Calculated properties

BaZnC2O6 (R-3m) | DFT-PBEsol (remark: without LO-TO splitting) | highest Γ-point phonon frequency: 1417 cm⁻¹
Sn2Si3 (R-3m) | DFT-PBEsol (remark: without LO-TO splitting) | highest Γ-point phonon frequency: 448 cm⁻¹